Computed values

We ran TASK on hexagonal La2O3 (shear strain of +2.4% between the [0001] and [1-100] directions) (remark: doubtful) and found that its conduction-band effective mass is 1.53 m0.

When Tl2FeSe2 (Ibam) is calculated with GGA-PBEsol (remark: not the ground state; doubtful: it relaxed to a cell whose proportions differ from the given one's by over 8%), the heat of formation is -0.21 eV atom⁻¹.

We ran r2SCAN-L on rhombohedral DyOF and found that its largest atomic spin magnetic moment is 4.772 μ_B.

We ran r²SCAN on RbGaHf2O6 (P4/mmm) (+1.5% biaxial strain in the (110) plane) (remark: doubtful) and found that its hole effective mass (harmonic mean over directions) is 1.881 m0.